First-principles data

Cd4HgS3Se2 [R3m, No. 160], (0 1 0) slab, 6.3 Å thin film / r2SCAN meta-GGA / mean distance to the nearest neighbour: 2.528 Å / distance between the film's outermost nuclei: 4.735 Å / shortest distance between two atoms: 2.464 Å
CrNi6Sb [P4/mmm, No. 123], Fe substitutional on Ni (FeNi) (next to 2 Cr, 8 Ni and 2 Sb), site fraction 1/24 / DFT (PBEsol) (remark: doubtful) / density of states within about 0.4 eV of the Fermi level: 1.022 states/eV per atom / spin polarisation near the Fermi level: 33.32 % / net spin moment of the cell: 7.415 μB / largest spin moment on one atom: 1.911 μB
Y5Au4Al [P4/mmm] / WC / density of states within about 0.2 eV of the Fermi level: 0.594 states/eV per atom
YNi2SiP [I4mm, No. 107] / MACE-MPA-0 (machine-learned potential) / elastic constant C44: 84.20 GPa / Poisson's ratio (Hill average): 0.266 / longitudinal speed of sound in a polycrystal: 6.129 km/s / transverse speed of sound in a polycrystal: 3.461 km/s / elastic Debye temperature: 468.4 K